the Si-terminated fluorite NiSi2(111) / C11b WSi2(110) junction, listed from the bottom up, matched at 4:3 surface cells, strained by up to 1.6%, close-packed rows parallel
functional: PBEsol
remark: the same calculation in r2SCAN missed its lab check; an idealized interface
adhesion work Wa of WSi2 on underlying NiSi2: 2.44 J m-2